[r2SCAN] TiWO3 (titanium tungsten oxide) [C2/m, No. 12], (100) surface, thickness t = 10.4 Å: surface energy = 1.35 J/m²
[r2SCAN+SOC] CsTlTe (cesium thallium telluride) [P3m1, No. 156]: formation energy per atom = -0.78 eV/atom
[HSE06] Pb2CdSeTe2 [P-3m1], neutral Cd-on-Pb antisite, 24-atom cell, from the pure elements: formation enthalpy = 0.22 eV
[PET-OMat-S (machine-learned potential)] Sr2ScIr4Ge3 (strontium scandium iridium germanide) [P-4m2, No. 115], In incorporated on the Ge sublattice (4-fold site), 1/12 substitution: substitution energy = 0.13 eV
[vdW-DF2] InCrO2 [R-3m], Ni substituting for Cr, 1 in 7 (remark: doubtful: the moment doesn't fit the electron count, so bands are partly filled on this k-mesh): net spin magnetic moment per cell = 17.4 μ_B, largest single-site spin moment (m_max) = 2.700 μ_B
[r2SCAN] MgCd5S4Te2 [P3m1, No. 156], Br incorporated on the Te sublattice (next to 4 Cd), 1/8 substitution: substitution energy = 0.03 eV
[PET-MAD-S 1.6+D3(BJ) (machine-learned potential)] ordered In0.6Ga0.4P0.8As0.2 [Cm, No. 8], neutral P vacancy (site 2 of 4), 30-atom supercell, elemental reference states: formation enthalpy = 2.71 eV
[OFR2] Ti5Ge [Cmmm] (remark: doubtful: it includes the strain energy of another functional's geometry): formation energy per atom = -0.26 eV/atom